Simulation summary

| Compound | Space group | Theory | Result |
|---|---|---|---|
| La8Sn5Te | I-4 | r2SCAN meta-GGA | mean Bader basin volume (La) 26.5 Å³; mean Bader basin volume (Sn) 43.6 Å³; mean Bader basin volume (Te) 42.3 Å³ |
| Se₆Sr₂Tl₃U | C2/m | r²SCAN+rVV10 | electron density of states mass 7.9 m_e; effective density of conduction states at 300 K 5.6e+20 per cm³; distance to the next conduction band of its spin 0.01 eV; hole mass 0.96 m_e; hole density of states mass 1.0 m_e; effective density of valence states at 300 K 2.6e+19 per cm³ |
| Cl₈KLaPb₂ | Pmmm | r²SCAN+rVV10 | calculated least direct gap with spin-orbit coupling 3.27 eV |
| Rb2PuTa3O12 | R-3m | r²SCAN+U | net moment 0.00 μB/atom |
| ordered Ta₀.₅Nb₀.₅ | Fd-3m | r2SCAN meta-GGA | interband ε2 (3 eV) 19; interband ε2 (5 eV) 21 |
| IrS₂Y₃ | I4/mmm | r2SCAN meta-GGA | states at Fermi level with spin-orbit coupling 0.63 per eV per atom; cohesive energy with spin-orbit coupling 5.82 eV/atom |
| CuN₂STi₄ | P-6m2 | r2SCAN meta-GGA | mean Bader basin volume (Cu) 19.9 Å³; mean Bader basin volume (Ti) 9.2 Å³; mean Bader basin volume (N) 11.6 Å³; mean Bader basin volume (S) 17.9 Å³ |
| AlAuMn | P6₃/mmc | r2SCAN meta-GGA | states at the Fermi level per eV per atom of its element (Mn 3d) 0.35; states at the Fermi level per eV per atom of its element (Au 5d) 0.060; states at the Fermi level per eV per atom of its element (Al 3p) 0.22 |
| BaRhPdIn2 | P4/nmm | r2SCAN meta-GGA | density 7.91 g/cm³ |
| C20H20Cl2N4PtS4 | P-1 | r²SCAN+rVV10 | mean Bader basin volume (N) 13.5 Å³; mean Bader basin volume (H) 5.6 Å³; mean Bader basin volume (Pt) 20.3 Å³; mean Bader basin volume (C) 11.0 Å³; mean Bader basin volume (S) 26.4 Å³; mean Bader basin volume (Cl) 35.4 Å³ |
| AuMo₄Nb₅ | P4/mmm | r2SCAN meta-GGA | mean Bader basin volume (Nb) 15.0 Å³; mean Bader basin volume (Mo) 18.3 Å³; mean Bader basin volume (Au) 21.6 Å³ |
| Y2CoC | Immm | r2SCAN meta-GGA | mean spins with what they induce (Co) 1.13 μB |